| formula | system | theory | remark | result |
|---|---|---|---|---|
| reaction Ru(cod)(CO)3* → Ru(cyclo[CCH2CH2CHCHCH2CH2CH])(CO)3* + H* on Ru(0001) precovered with 1.3 cod per nm² | 1.59 nm² cell, cod: 1,5-cyclooctadiene | harmonic transition-state theory on RPBE//rev-vdW-DF2 | only an estimate, as no saddle converged; may be too fast, as any rise to the separated fragments isn't counted | log10(reaction probability per collision from the gas) at 300 °C, site blocking by the layer ignored -5.0 |
| the reaction WO2Cl2* → WOCl2* + O* on Si-terminated tetragonal WSi2(112) precovered with 7.2 H per nm² | 1.24 nm² cell | harmonic transition-state theory on optB88-vdW//rev-vdW-DF2 | the same calculation in rev-vdW-DF2 missed its lab check on clean surfaces' barriers; may be too fast, as any rise to the separated fragments isn't counted | log10(reaction probability per collision from the gas) at 300 °C, site blocking by the layer ignored 0.0 |
| reaction H2O2* → 2 OH* on Ir(111) precovered with 1.9 hfac per nm² | 1.61 nm² cell, hfac: hexafluoroacetylacetonate | harmonic transition-state theory on r²SCAN+rVV10//rev-vdW-DF2 | the same calculation in rev-vdW-DF2 missed its lab check on clean surfaces' barriers; the saddle has no imaginary mode on a rigid slab; any barrier to entering the layer is left out; the saddle is mainly another motion than the bond's breaking | log10(reaction probability per collision from the gas) at 300 °C, site blocking by the layer ignored 0.0 |
| elementary step MoOF4* → MoF4* + O* on F-covered Mo(110) with 10.7 preadsorbed F atoms per nm² | 1.12 nm² cell | harmonic transition-state theory on rev-vdW-DF2 | this method missed its lab check on clean surfaces' barriers; the layer has a lower arrangement that the search missed; the layer rearranges into a higher form than its reference, and a lower one may exist; the barrier may be far too high, as the top wasn't joined to the reactant; no saddle, as the path falls straight to the products; may be too fast, as any rise to the separated fragments isn't counted | log10(reaction probability per collision from the gas) at 300 °C, site blocking by the layer ignored 0.0 |
| SiH4* → SiH3* + H* on the Si-terminated CoSi2(111) surface with 3.4 acac/nm² preadsorbed | 1.49 nm² cell, acac: acetylacetonate | harmonic transition-state theory on optB88-vdW//rev-vdW-DF2 | the same calculation in rev-vdW-DF2 missed its lab check on clean surfaces' barriers; the layer has a lower arrangement that the search missed; the surface itself rearranges; counts from the reactant's rearranged layer; the top may be too high, as its layer is in a higher form than the reactant's | log10(reaction probability per collision from the gas) at 300 °C, site blocking by the layer ignored -11.7 |
| splitting of surface-bound SiH3N(CH3)2 into adsorbed SiH2N(CH3)2 and one hydrogen adatom on the silicon-terminated (112) face of tetragonal MoSi2 precovered with 6.5 bromine atoms per square nanometer | 1.24 nm² cell | harmonic transition-state theory on RPBE//rev-vdW-DF2 | the layer has a lower arrangement that the search missed; the surface itself rearranges; may be too fast, as any rise to the separated fragments isn't counted | log10(reaction probability per collision from the gas) at 300 °C, site blocking by the layer ignored -22.3 |
| the reaction (CH3)2NNH2* → N(CH3)2* + NH2* on Rh(111) precovered with 1.3 hfac per nm² | 1.57 nm² cell, hfac: hexafluoroacetylacetonate | harmonic transition-state theory on r²SCAN+rVV10//rev-vdW-DF2 | the same calculation in rev-vdW-DF2 missed its lab check on clean surfaces' barriers; any barrier to entering the layer is left out; the slab's lower magnetic state isn't used; may be too fast, as any rise to the separated fragments isn't counted | log10(reaction probability per collision from the gas) at 300 °C, site blocking by the layer ignored 0.0 |
| the reaction Pt(CH3)3(Cp)* → Pt(cyclo[CCHCHCHCH])(CH3)3* + H* on Si-terminated PtSi(011) (axes b < a < c) precovered with 17.7 Pt per nm² | 1.58 nm² cell | harmonic transition-state theory on r²SCAN+rVV10//rev-vdW-DF2 | the same calculation in rev-vdW-DF2 missed its lab check on clean surfaces' barriers; the surface itself rearranges; may be too fast, as any rise to the separated fragments isn't counted | common logarithm of the reaction probability per molecule striking the surface from the gas at 300 °C 0.0 |
| reaction Rh(CH2CHCH2)(CO)2* → Rh(CH2CCH2)(CO)2* + H* on Si-terminated MnP-type RhSi(011) (axes b < a < c) precovered with 7.6 CH3 per nm² | 1.58 nm² cell | harmonic transition-state theory on rev-vdW-DF2 | this method missed its lab check on clean surfaces' barriers; the barrier may be far too high, as the path may not begin at the reactant's lowest pose; the layer rearranges into a higher form than its reference, and a lower one may exist; the search may have missed a lower arrangement of the layer; the barrier may be too low, as DFT didn't follow the whole path; may be too fast, as any rise to the separated fragments isn't counted | log10(reaction probability per collision from the gas) at 300 °C, site blocking by the layer ignored -16.8 |
| the reaction ScCp3* → Sc(cyclo[CCHCHCHCH])Cp2* + H* on Sc/Si-terminated ScSi(010) (axes c < a < b) | - | harmonic transition-state theory on RPBE//rev-vdW-DF2 | - | common logarithm of the reaction probability per molecule striking the surface from the gas at 300 °C -8.0 |
| reaction Cu(P(CH3)3)(Cp)* → Cu(cyclo[CCHCHCHCH])(P(CH3)3)* + H* on Al-terminated θ-CuAl2(001) precovered with 3.3 (Cp) per nm² | 1.83 nm² cell | harmonic transition-state theory on r²SCAN+rVV10//rev-vdW-DF2 | the same calculation in rev-vdW-DF2 missed its lab check on clean surfaces' barriers; the surface itself rearranges; the layer rearranges into a higher form than its reference, and a lower one may exist; the search may have missed a lower arrangement of the layer; any barrier to entering the layer is left out; may be too fast, as any rise to the separated fragments isn't counted | log10(reaction probability per collision from the gas) at 300 °C, site blocking by the layer ignored -7.8 |
| elementary step SiH3N(CH3)2* → N(CH3)2* + SiH3* over the Si termination of NbSi2(10-12) covered by an additional 13.7 Si atoms per nm² | 1.53 nm² cell | harmonic transition-state theory on optB88-vdW//rev-vdW-DF2 | the same calculation in rev-vdW-DF2 missed its lab check on clean surfaces' barriers; the layer has a lower arrangement that the search missed; the surface itself rearranges | common logarithm of the reaction probability per molecule striking the surface from the gas at 300 °C -2.0 |
| the reaction Ni(CH2CHCH2)2* → Ni(CH2CHCH2)(CH2CHCH)* + H* on Ni/Si-terminated NiSi(111) precovered with 7.8 Ni per nm² | 1.16 nm² cell | harmonic transition-state theory on r²SCAN+rVV10//rev-vdW-DF2 | the same calculation in rev-vdW-DF2 missed its lab check on clean surfaces' barriers; the barrier may be far too high, as the path may not begin at the reactant's lowest pose; a lower path, on which other bonds change too, may exist; may be too fast, as any rise to the separated fragments isn't counted | common logarithm of the reaction probability per molecule striking the surface from the gas at 300 °C 0.0 |